Simulation summary

formula, functional, remark, Ti-N distance in the transition state (breaking bond) [Å], magnitude of the transition state's imaginary frequency (rigid slab) [cm-1], net Bader charge on the adsorbate in the transition state [e], zero-point correction to the forward barrier [eV]
the reaction Ti(N(CH3)2)2N* → Ti(N(CH3)2)2* + N* on N/Ti-terminated TiN(100), rev-vdW-DF2, the program warned about an electronic state, 3.05, 86, -0.69, -0.04